Cd₅Hg₃O₈ (space group P1) was studied in SevenNet-l3i5+D3(BJ) (machine-learned potential), where its mixing enthalpy with respect to Pnma HgO and Pnma CdO equals 9.048 meV per atom.
Within MS1, CaYSc2Se4 (space group P2/m) is found to have an electronic density of states near the Fermi level (within about 0.4 eV) of 0.491 states/eV per atom.
Within SevenNet-l3i5 (machine-learned potential), NiCu₃Al (space group R3m) is found to have a lowest optical-branch frequency at the BZ center (negative for an imaginary mode) of 68.91 cm^-1.
A (110) film of La4Sc (about 8 Å thick ({100} on the underlying cubic axes), with Gd for the outermost La) was studied in HISS, where its calculated VBM–CBM gap equals 0.0 eV.
Within DFT-r2SCAN, Ir₂GeB₂ (space group I4/mmm) is found to have an electronic density of states near the Fermi level (within about 0.4 eV) of 0.347 states/eV per atom.
Within DFT-r2SCAN, Fe₅Co₂Ni₅ (space group C2/m) is found to have a magnetization M of 1.8 μB per atom.
Within DFT-r2SCAN, the (110) surface of Hf5MoFe4 (space group P4/mmm) (6.6 Å film) is found to have an electron work function of 4.5 eV.
A neutral P antisite on the As site (P(As)) in Ta₅As₂P₃ (space group P6̄m2) (30-atom cell, chemical potentials of the pure elements) was studied in BEEF-vdW (remark: doubtful: it includes the strain energy of another functional's geometry), where its E_f equals -0.8 eV.
Zn6Te5S (space group P31m) was studied in DFT (LDA), where its harmonic average of the effective mass of holes over crystal directions equals 0.228 m_0.
Within optB88-vdW, a substitutional As impurity at the Te site (As(Te)) (site 3 of 3) in Pb₂SeTe (space group Pm) (1-in-6 replacement) (remark: doubtful: it includes the strain energy of another functional's geometry) is found to have a substitutional energy of 1.1 eV.
Within OFR2, a substitutional Sb impurity at the P site (Sb(P)) in BaGaP₂O₈ (space group P3̄) (1-in-6 replacement) (remark: doubtful: it includes the strain energy of another functional's geometry) is found to have a substitutional energy of 4.9 eV.
When MgO (Fm-3m) is measured, the mean surface energy is 1.04 J/m² (powder, smoke particles, heat of solution). magnesium oxide(112̄0) surface (space group P6₃mc) (film thickness 8.1 Å) was studied in rigid-ion Morse (force field), where its specific surface energy equals 1.3 J/m².
PdNiSb(110) surface (space group F4̄3m) (film thickness 10.4 Å) was studied in HISS (remark: doubtful: it includes the strain energy of another functional's geometry), where its specific surface energy equals 1.1 J/m².
CuGaBr₄ (space group I4̄) was studied in DFT-PBEsol, where its C13 equals 8.81 GPa, its C33 equals 21.45 GPa, its C44 equals 10.93 GPa and its VRH Poisson's ratio equals 0.191.
Within DFT-HSE06, Ga substituting for Hg (site 2 of 3) in Ag4Hg3Sn2Se9 (space group P1) (1 in 6) is found to have a calculated E_LUMO − E_HOMO of 0.000 eV.
Within DFT-r2SCAN, Ti₂NbAl₉(001) surface (space group Immm) (film thickness 5.7 Å) is found to have an average nearest-neighbor distance ⟨dNN⟩ of 2.712 Å, a slab thickness d between the centres of the outermost atoms of 3.882 Å and a minimum nearest-neighbour distance of 2.679 Å.
Within DFT-PBEsol, Cs₂PbSbH (space group P2₁/m) (remark: without LO-TO splitting) is found to have a highest phonon wavenumber at q = 0 (without LO–TO splitting) of 1262 cm^-1.
A substitutional Se impurity at the O site (Se(O)) (2-fold site) in Rb₃NaW₂O₈ (space group P3̄m1) (1-in-24 replacement) was studied in DFT-PBEsol, where its substitutional energy equals 2.9 eV.
Within DFT-r2SCAN, a substitutional Sc impurity at the Ru site (Sc(Ru)) in tetragonal perovskite SRO (space group I4/mcm) (1-in-8 replacement) is found to have a length of lattice vector a of 5.539 Å, a c-axis lattice parameter of 7.989 Å, an avg. dopant–NN distance (6 neighbors) of 2.046 Å and a relative change in volume per atom of 1.016 %.
ScGa₂AlO₆ (space group C2/c) was studied in r²SCAN+rVV10, where its atomic volume equals 11 Å3/atom.
Within HSE12s+SOC, a neutral missing Au atom (v(Au)) in Co₂AuS₄ (space group I4₁/amd) (28-atom supercell) is found to have an electronic density of states near the Fermi level (within about 0.4 eV) of 0.351 states/eV per atom.
Within mBEEF, a substitutional Ge impurity at the Bi site (Ge(Bi)) in Ga₂SbBi (space group P4̄m2) (1-in-8 replacement) (remark: doubtful: it includes the strain energy of another functional's geometry) is found to have a substitutional energy of 0.1 eV.
Within vdW-DF-C09, the (010) surface of KAuCdS2 (space group P2/c) (10.7 Å film) is found to have a specific surface energy of 0.7 J/m².
Na₂ZnSnS₄ (space group I4̄2m) was studied in DFT-r2SCAN, where its C44 equals 3.66 GPa, its maximum zone-centre vibrational frequency of the computational cell equals 343.1 cm^-1 and its VRH Poisson's ratio equals 0.401.